Computed values

Crystal & Case & Method & Remark & Result \\
\hline
thermal AB-cycle ALD of Mo5Si3 (A = MoOCl4, B = SiH2I2) on Si-terminated Mo5Si3(110) & doses: 10 Pa for 2 s then 100 Pa for 10 s, with 5 s purges & a mean-field microkinetic model on rev-vdW-DF2 (worse than guessing on published processes) & this model missed its lab check; some by-products' volatility is assumed; saturation is unsure, as dense layers rebuild the surface; no growth of Mo5Si3, with solid SiO2 favoured; that may be false, as this functional puts deposition too far uphill & net Mo growth per cycle (400 °C) 0.00 atoms/nm²; net Si growth per cycle (400 °C) 0.00 atoms/nm² \\
thermal ALD of Mo2N on Mo/N-terminated β-Mo2N(001) from MoI4, then H2, then NH3 & doses: 10 Pa for 2 s then 100 Pa for 10 s then 100 Pa for 10 s, with 5 s purges & a mean-field microkinetic model on rev-vdW-DF2 (worse than guessing on published processes) & this model missed its lab check; the model lacks some of a nitride's states, so a lack of growth may be false; growth from the precursor alone may be false; saturation is unsure, as dense layers rebuild the surface; by-products leave only because the model's crowding weakens their binding; self-limited growth, off the film's composition & net Mo growth per cycle (300 °C) 2.4 atoms/nm²; net N growth per cycle (300 °C) 2.4 atoms/nm² \\
thermal ALD growth of Mo on the Mo(321) surface by alternating pulses of CpMo(η3-allyl)(CO)2 and O3 & doses: 10 Pa for 2 s then 100 Pa for 10 s, with 5 s purges & a mean-field microkinetic model on r2SCAN+rVV10//rev-vdW-DF2 (worse than guessing on published processes) & this model missed its lab check; the growth of metal is probably false, as such processes give oxides; every site acts as a step edge in the model; the precursor already loosens a ligand as it lands; the model has no sink for the precursor's carbon, so any that stays limits growth; saturation is unsure, as dense layers rebuild the surface; self-limited growth, with solid MoO2 favoured & net Mo growth per cycle (200 °C) 3.1 atoms/nm²; net Mo growth per cycle (300 °C) 2.5 atoms/nm² \\
thermal MoSi2 ALD on Si-terminated hexagonal MoSi2(10-11) using a MoBr4/SiH4 pulse sequence & doses: 10 Pa for 2 s then 100 Pa for 10 s, with 5 s purges & a mean-field microkinetic model on r2SCAN+rVV10//rev-vdW-DF2 (worse than guessing on published processes) & this model missed its lab check; growth from the precursor alone may be false; some by-products' volatility is assumed; saturation is unsure, as dense layers rebuild the surface; self-limited growth, off the film's composition & net Mo growth per cycle (200 °C) 1.4 atoms/nm²; net Si growth per cycle (200 °C) 0.67 atoms/nm² \\